Formula & Space group & System & Theory & Result \\
\hline
Ba$_{2}$LaTaO$_{6}$ & R-3 & zirconium incorporated on the lanthanum sublattice, 1 out of 4 & hybrid DFT (HSE06) & calculated max. energy gap near E$_{F}$ 4.434 eV; calculated energy gap between occupied and unoccupied states 0.000 eV \\
CaPdPtGe2 & I-4m2 & (100) surface, 8.6 Å film & optB88-vdW & density of states N(E) averaged over approximately E$_{F}$ ± 0.2 eV 0.520 states/eV per atom \\
Hf$_{5}$CN$_{4}$ & C2/m & - & DFT (r2SCAN) & a-axis lattice constant 10.67 angstrom; b-axis lattice constant 3.217 angstrom; unit-cell parameter c 7.886 angstrom; mass density 13.54 g/cm3; average distance from each atom to its closest neighbor 2.244 angstrom; angle between the a and c axes of the conventional cell 119.5 degrees \\
α-Sn & Fd-3m & Lu substituting for Sn, 1 in 32 & DFT (r2SCAN) & density of states N(E) averaged over approximately E$_{F}$ ± 0.4 eV 0.203 states/eV per atom \\
NiAu$_{2}$In & P4/mmm & - & DFT (PBEsol) & density of states N(E) averaged over approximately E$_{F}$ ± 0.4 eV 0.467 states/eV per atom \\
SrNi$_{2}$As$_{2}$O$_{8}$ & R-3 & neutral arsenic-on-nickel antisite, 52-atom supercell, elemental reference states & DFT (r2SCAN) & defect formation enthalpy ΔH$_{f}$ 4.1 eV \\
La2Pd2Si3Ge & Amm2 & - & optB88-vdW & density of states N(E) averaged over approximately E$_{F}$ ± 0.4 eV 0.410 states/eV per atom \\
Hf5Se4 & I4/m & S substituting for Se, 1 in 12 & DFT (r2SCAN) & a-axis lattice constant 10.41 angstrom; unit-cell parameter c 3.496 angstrom; mean dopant–neighbour distance over the 6 closest atoms 2.673 angstrom; change in cell volume per atom -0.631 % \\